chlorinated monoclinic HfO2(-111) with 2.3 terminal Cl per nm² and 6.9 bridging Cl per nm², recoil ejection of HfCl from the surface, HfCl launched outward along the surface normal with 22.82 eV, all its atoms at one velocity, 5 Hf-O and 1 Hf-Cl surface bonds, Hf 2.30 Å below the highest atom, 1.31 nm² cell at 0 K, single run, the outgoing fragment being the kicked atoms with any ligands still hanging on, minus any that broke away
functional: r2SCAN molecular dynamics
perpendicular kinetic energy of the ejecting fragment, t = 13.02 fs: 21.29 eV
perpendicular kinetic energy of the ejecting fragment, t = 23.43 fs: 19.01 eV
perpendicular kinetic energy of the ejecting fragment, t = 36.77 fs: 15.82 eV
perpendicular kinetic energy of the ejecting fragment, t = 51.66 fs: 12.15 eV
perpendicular kinetic energy of the ejecting fragment, t = 67.17 fs: 8.73 eV
perpendicular kinetic energy of the ejecting fragment, t = 85.72 fs: 5.72 eV